DFT results

LiInTeSe (Cc) | HSE06 hybrid DFT | calculated band gap E_g 2.26 eV
chalcopyrite copper thiogallate | HSE06 hybrid DFT | calculated band gap E_g 2.15 eV [measured: band gap 2.5 eV (chalcopyrite)]